bare Cu(111) surface relative to amorphous SiO2 with 4.1 OH nm⁻², initial uptake of Mo(CO)6 with no inhibitor, precursor gas at 10 Pa by transition-state theory on r2SCAN+rVV10 (no better than guessing on published processes) (remark: this method missed its lab check on sticking probabilities; first steps on ideal surfaces, not a film's selectivity; one patch of a glass that a learned potential made; the slab has a lower form; this approach missed its lab check on selectivity; uptake on Cu(111) may be too high) -> log10 of the uptake rate ratio of Cu(111) to SiO2 at 150 °C 9.9, log10 of the uptake rate ratio of Cu(111) to SiO2 at 250 °C 8.0